First-principles data

clean (10-10) surface of wurtzite ZnO, surface Zn atom (bonded to 3 O, and to C of the adsorbate; 0.3 Å above the adsorbate-free surface's top heavy atom) beside the adsorbed product of the step AlMe2(OiPr) → AlMe(OiPr)* + Me*, adsorbate coverage of 0.75 per nm² | HSE06 ΔSCF on r²SCAN+rVV10 geometries (remark: its lab check passed, but had no case like this; its calibration, in a metal, may not carry over; the product may have lower forms) | core-level Zn 2p3/2 binding energy (from the vacuum level of the adsorbate-free surface, calibrated to one measured line): 1026.00 eV